{"compound": "ordered Zr0.2Ti0.8C", "space_group": "C2/m", "method": "Meep, on r²SCAN", "WGP extinction ratio at 365 nm [dB]": 32.5, "TM transmittance of the wire-grid polarizer at 365 nm [%]": 65}
{"compound": "YZr3N4", "space_group": "Pm-3m", "method": "Meep, on r²SCAN", "WGP extinction ratio at 365 nm [dB]": 4.8, "TM transmittance of the wire-grid polarizer at 365 nm [%]": 75}
{"compound": "Sr3Au4Sn4", "space_group": "Immm", "method": "Meep, on r²SCAN", "WGP extinction ratio at 365 nm [dB]": 21.1, "TM transmittance of the wire-grid polarizer at 365 nm [%]": 64}
{"compound": "FeCo5Al4", "space_group": "R-3m", "method": "Meep, on r²SCAN", "WGP extinction ratio at 365 nm [dB]": 20.8, "TM transmittance of the wire-grid polarizer at 365 nm [%]": 64}
{"compound": "Sc4SiTe3", "space_group": "Pm-3m", "method": "Meep, on r²SCAN+rVV10", "WGP extinction ratio at 365 nm [dB]": 20.5, "TM transmittance of the wire-grid polarizer at 365 nm [%]": 67}
{"compound": "NaYIrO4", "space_group": "Amm2", "method": "Meep, on r²SCAN", "WGP extinction ratio at 365 nm [dB]": 4.4, "TM transmittance of the wire-grid polarizer at 365 nm [%]": 86}
{"compound": "La2Te5", "space_group": "Cmcm", "method": "Meep, on r²SCAN", "WGP extinction ratio at 365 nm [dB]": 21.7, "TM transmittance of the wire-grid polarizer at 365 nm [%]": 68}
{"compound": "TiTe5", "space_group": "Cmcm", "method": "Meep, on r²SCAN", "WGP extinction ratio at 365 nm [dB]": 27.8, "TM transmittance of the wire-grid polarizer at 365 nm [%]": 65}